Calculated properties

BaAu₂SnSeS₃ (space group #1) / DFT (PBEsol) / directional harmonic mean hole mass ⟨1/mh*⟩⁻¹: 0.482 m_e / formation energy referenced to the I222 phases of BaAu₂SnS₄ and BaAu₂SnSe₄: 3.419 meV per atom
Y₅PtSe₄ (space group #69), P(Se) center (site 1 of 2), on 1 of 12 sublattice sites / PET-OMAD-S (machine-learned potential) / substitutional energy: 0.33 eV
Nb₃CrAl₂C₂ (space group #156), Zn(Al) center (15-fold site), on 1 of 8 sublattice sites / DFT (PBEsol) / density of electronic states g(E) within roughly 0.4 eV on either side of the Fermi level: 0.469 states/eV per atom
spinel Yb₂MnSe₄ / DFT (PBEsol) / maximum local spin moment: 3.732 μB
IrCoPbO₆ (space group #162) / r2SCAN meta-GGA (remark: doubtful) / magnetization M: 0.06 Bohr magnetons per atom
WMoSeTe3, neutral Mo-on-W antisite in a sheet, 36-atom cell / HSE06 hybrid DFT (remark: doubtful) / ionisation energy: 5.43 eV
SrInClBr2 (space group P21/m), (010) surface, 11.8 Å film / HSE12+SOC / computed band gap Eg: 4.39 eV
SrIr4Zn8 (space group C2/m), neutral Ir vacancy, 26-atom cell / r²SCAN+SOC / density of electronic states g(E) within roughly 0.4 eV on either side of the Fermi level: 0.392 states/eV per atom
Zr₈In₂C₃N₃ (space group #164), Hf(Zr) center (next to 6 C), on 1 of 24 sublattice sites / r²SCAN+SOC (remark: doubtful) / density of electronic states g(E) within roughly 0.4 eV on either side of the Fermi level: 0.254 states/eV per atom
Sc3Ga, (10-10) film, about 11 Å thick, with Mg for the outermost Sc / HSE06 hybrid DFT / electron work function: 3.42 eV
ZnGaBi (space group #216), V(Ga)× center, 24-atom supercell, elemental reference states / PET-OMat-S (machine-learned potential) / defect formation enthalpy ΔHf: 0.09 eV
MgMn2F6 (space group R-3) / HSE06 hybrid DFT / magnetization M: 1.11 Bohr magnetons per atom
Sr₃Sc₂Cu₂O₅Se₂ (space group #139), V(Cu)× center, 28-atom supercell, elemental reference states / vdW-DF (remark: doubtful: it includes the strain energy of another functional's geometry) / defect formation enthalpy ΔHf: -0.03 eV
MgV₂O₆ (space group #15), (001) surface, 8.1 Å slab / r2SCAN meta-GGA / E_vac − E_CBM: 5.45 eV
KNaGe₂As₂ (space group #156) / DFT (PBEsol) / cell volume per atom: 25.0 A^3/atom
Y8Zn2In (space group C2/m) / DFT-LDA / computed band gap Eg: 0.00 eV